Computed values

With PET-OMat-S (machine-learned potential), we obtain for In2YZn (space group P4/mmm) a formation enthalpy of -0.4 eV/atom.
With optB88-vdW, we obtain for As2BaCu (space group R-3m) a formation enthalpy of -0.4 eV/atom.
Experiment gives AgGaS2 (I-42d) a formation enthalpy of -302.8 kJ/mol (298 K, EMF). With r2SCAN+D3(BJ), we obtain for silver gallium disulfide (space group P3m1) a formation enthalpy of -0.5 eV/atom.
With DFT (r2SCAN), we obtain for H6LiNa2Rh (space group P-3m1) a formation enthalpy of -0.4 eV/atom.
With DFT (PBEsol), we obtain for CaCuNiSi (space group P6_3mc) a formation enthalpy of -0.5 eV/atom.
Calculations on CaLi2In (space group Fm-3m) with RPA@r2SCAN yield a formation enthalpy of -0.3 eV/atom.
Calculations on RuSc5 (space group C2/m) with PET-MAD-S 1.6 (machine-learned potential) yield a formation enthalpy of -0.3 eV/atom.
With hybrid DFT (HSE06), we obtain for C2SiTi (space group Pmn2_1) (remark: doubtful: it includes the strain energy of another functional's geometry) a formation enthalpy of -0.2 eV/atom.